Computed values

TlSe-type TlInSe2 was studied in r2SCAN+rVV10 (remark: without LO-TO splitting), where its highest optical phonon frequency at Γ equals 235 cm^-1.
Within r2SCAN, trigonal strontium calcium nitride SrCa2N2 (space group P-3m1) (remark: without LO-TO splitting) is found to have a highest optical phonon frequency at Γ of 407 cm^-1.